Formula, System, Method, Remark, Fermi-level-independent charge state within the band gap of Si [e]
N_Si with additional H near the SiO2/Si(001) interface of model 2, 3.1 Å from interface 1 on the Si side, HISS, one site in one model; shallow levels aren't counted, 0.00
Si dangling bond (backed by two Si and one O) with Sb in place of the Si near the interface of HfO2/SiO2 on Si(001), "interface 4 (lower Si(001) face in contact with SiO2), 0.5 Å into the Si", r2SCAN, one site in one model; shallow levels aren't counted, 0.00
"silicon dangling-bond site (two N and one O back-bonds) occupied by Sb, near the interface of a Si2N2O layer on Si(001)", "a-Si2N2O side of interface 2, d = 3.4 Å", r2SCAN, one site in one model; shallow levels aren't counted, 0.00
Si on Al's site near the interface of Al2O3 on Si(001), "3.6 Å into the amorphous Al2O3 from interface 2, the lower (001) face of Si against Al2O3, at a site bonded to 4 O", HISS, one site in one model; shallow levels aren't counted; includes a wider rearrangement of the stack, 1
substitutional P on the Si site near the Si(001) surface covered with Si4O5N2, "site with 1 N and 3 O neighbors in amorphous Si4O5N2, 1.6 Å away from interface 2", r2SCAN, one site in one model; shallow levels aren't counted, 1
an N dangling bond (backed by two Si) with added F near the interface of Si3N4 on Si(001), 4.4 Å into the amorphous Si3N4 from interface 1, HISS, one site in one model; shallow levels aren't counted; a lower structure may be missing, 0.00